First-principles data

formula	space group	functional	remark	formation energy per atom [eV atom⁻¹]
CsRb2MnO4	I-42m	LDA	doubtful: it includes the strain energy of another functional's geometry	-1.87
Sc2MnRuCo4C2	I4/mmm	PBEsol	-	-0.32
CGe4Si7	#156	r2SCAN	-	0.22
Au6PdV	#12	PBEsol	-	-0.03
HfZrGe2As2	P4mm	PET-OMAD-S (machine-learned potential)	-	-0.79
O7SSn4	#146	HSE06	doubtful: it includes the strain energy of another functional's geometry	-1.28
Au2InPd	#139	PBEsol	-	-0.28
Al5CoPtTa	#25	SOGGA11	-	-0.50
NiSi2V2Zr	#166	TM	doubtful: it includes the strain energy of another functional's geometry	-0.10
GaIrRhTi	#119	HSE06	-	-1.08
TaMo2Si2C5	P3m1	PBEsol	-	0.16
Ag2SrTe2	#139	MACE-MPA-0 (machine-learned potential)	-	-0.70
K2Sb2Se3Te	#1	r2SCAN	-	-0.76
AsIn5P2SnTe	#1	HSE06	doubtful: it includes the strain energy of another functional's geometry	-0.26
AgAuCu2In2	#156	revTPSS	doubtful: it includes the strain energy of another functional's geometry	0.00
H6MoZn	#166	r2SCAN	-	0.46
CdSSnTe	#123	r2SCAN	-	-0.33
Hf4ZnC3	P63/mmc	r2SCAN	-	-0.94
Cu8Ag3	C2/m	PBEsol	-	0.08
AlCo3MoNb3	#187	PBEsol	-	0.13
CeV2	#191	HSE06	-	0.58
Al2B2InP5	#20	optPBE-vdW	doubtful: it includes the strain energy of another functional's geometry	-0.22
Cd3PbTe4	#215	MACE-MPA-0 (machine-learned potential)	-	-0.39
La3IrCuNiAl3	P-62m	PBEsol	-	-0.56